Computed values

## InI [Cmcm]
r2SCAN+rVV10 results
distance to the convex hull: 0.0 meV atom⁻¹
cohesive energy (E_coh): 2.57 eV/atom
density: 5.58 g/cm^3
E_form (SOC): -0.505 eV/atom
experiment: cohesive energy = 2.35 eV per atom, density = 5.3 g/cm³, formation enthalpy = -115.9 kJ/mol (orthorhombic, 298 K)

## Na5OsO6 [C2/m]
r²SCAN results
distance to the convex hull: 0.0 meV atom⁻¹
cohesive energy (E_coh): 4.17 eV/atom
density: 4.70 g/cm^3
E_form (SOC): -1.623 eV/atom